With HSE06 ΔSCF on r2SCAN geometries, we obtain for an In atom (neighbours O at 2.06, 2.11, 2.12, 2.18 and 2.23 Å; nearest metal Zn at 3.02 Å) in low-density amorphous InGaZnO4 (5.24 g/cm³) (undefected host, quenched structure no. 4) (remark: not checked against measurements; a learned potential made the glass) an indium 3d core-level binding energy minus its mean value in the film without defects of -0.25 eV.